Calculated properties

* amorphous Na2Si2O5, reaction Si-O + H2O → Si-OH + H-O of one molecule with one Si-O bond, at one 1.58 Å bond picked as typical, with the attacked Si bonded to 4 O, and the leaving O to 1 Si and 3 Na at angles of 92°, 108° and 132° to the bond: transition-state theory on r2SCAN+rVV10 (remark: not checked against measurements; a learned potential made the glass; other bonds change too; may be several orders of magnitude too high; the search is unsure in glasses with a metal; the attacked bond doesn't fully break; no tunnelling or back reaction) lg r at 25 °C (reaction frequency r per bond in s⁻¹, gas uptake equilibrated at 1 bar) -11.4
* a-In–Ga–Zn–O with cation ratio In:Ga:Zn = 1:1:4, In atom (bonded to 5 O at 2.08 to 2.31 Å), quenched structure 2, no defects: DFT (r2SCAN) (remark: such values missed their lab check, which had only other elements; a learned potential made the glass) ¹¹⁵In quadrupole coupling C_Q (eQV_zz/h) -211 MHz, EFG asymmetry parameter η 0.85
* Au2TiAl in Fm-3m, r2SCAN structure: LAK + Boltzmann transport with a constant relaxation time (remark: the same calculation in r2SCAN missed its lab check on Hall coefficients for a constant mean free path; the lattice has imaginary phonons at 295 K in one or more functionals) initial slope dρ_H/dB of the ordinary Hall resistivity at 295 K (negative if electron-like) -3.94 ×10⁻¹⁰ m³/C
* reaction TiCpNCl2* → TiCpCl2* + N* on N/Ti-terminated TiN(100): harmonic transition-state theory on r2SCAN+rVV10//rev-vdW-DF2 (remark: the same calculation in rev-vdW-DF2 missed its lab check on barriers; DFT didn't follow the whole path) base-10 logarithm of the forward reaction rate constant in s⁻¹ at 200 °C -11.8, base-10 logarithm of the forward reaction rate constant in s⁻¹ at 300 °C -7.8, base-10 logarithm of the forward reaction rate constant in s⁻¹ at 400 °C -4.9, log10 of the reverse rate constant in s⁻¹ at 300 °C, per site at unit coverages 8.0
* gaseous S2, name: disulfur: ωB97M-V//ωB97X-D3(BJ) (remark: the singlet is spin-contaminated, so the true gap is probably about twice this) singlet–triplet splitting ΔE_ST (singlet minus triplet, no ZPE) 0.27 eV
* amorphous Ga-Zn mixed oxide with a molar Ga-to-Zn ratio of 1:2, O atom (bonded to 3 Ga and 1 Zn; 2.81 Å from the defect) at an O vacancy holding one H (charge +1; as H on metal; the missing O was bonded to 2 Ga and 1 Zn; nearest metals Ga at 1.8 Å, Zn at 1.9 Å, Zn at 2.5 Å, Ga at 3.2 Å and Zn at 3.6 Å): DFT (r2SCAN) (remark: such values missed their lab check; a learned potential made the glass; includes a lasting rearrangement of the glass) oxygen-17 quadrupolar coupling C_Q 1.73 MHz, EFG asymmetry parameter η 0.44
* Re at the Σ13 (510)[001] symmetric tilt grain boundary in bcc Mo, X_Mo substitutional at the GB, distance to GB plane 2.2 Å, one X atom per 0.76 nm²: DFT (r2SCAN) (remark: this method missed its lab check) E_seg vs. substitutional solute in bulk Mo (E_seg < 0: segregation favored) -0.08 eV
* amorphous Ga-Zn mixed oxide with a molar Ga-to-Zn ratio of 1:1, O vacancy (charge +1; the missing O was bonded to 2 Ga and 1 Zn; nearest metals Ga at 1.8 Å, Ga at 1.9 Å, Zn at 2.6 Å, Ga at 3.5 Å and Ga at 3.8 Å): hybrid DFT (HSE06) (remark: not checked against measurements; a learned potential made the glass) energy measured from the midpoint of the two neighbouring charge states' energies (never thermodynamically stable if positive) 1.02 eV
* pristine Ru(0001), reaction Ru(EtCp)2 → C14H17Ru* + H* (by C-H scission; Ru(EtCp)2 = bis(ethylcyclopentadienyl)ruthenium) at a full inhibitor layer of (dimethylamino)trimethylsilane (bound by SiMe3(NMe2) → SiC5H14N* + ½ H2; 1.9 per nm²), less one molecule per cell,, surface cell area 1.57 nm²: rev-vdW-DF2//r2SCAN+rVV10 (remark: not checked against measurements) energy of the adsorbed products relative to the separated reactants -0.99 eV
* rutile tin dioxide in P4_2/mnm, silicon interstitial, each chemical potential set to the energy per atom of the pure element: hybrid DFT (HSE06) (remark: a lower state may be missing; not checked against measurements) defect formation energy E^f for a mid-gap Fermi level -4.12 eV, most stable charge state with the Fermi level at midgap 4 e, formation energy (charge +4, Fermi level at VBM) -9.85 eV
* ZnO (zinc oxide), manganese substituting for zinc: hybrid DFT (HSE06) (remark: a charge may not be stable; this method missed its lab check) upper limit of the stable charge-state range 2 e
* amorphous In-Zn mixed oxide with a molar In-to-Zn ratio of 1:1, O atom (bonded to 1 In and 3 Zn at 1.93 to 2.25 Å), quenched structure 3, no defects: LAK on r2SCAN geometries (remark: such values missed their lab check; a learned potential made the glass) oxygen-17 quadrupolar coupling C_Q 2.45 MHz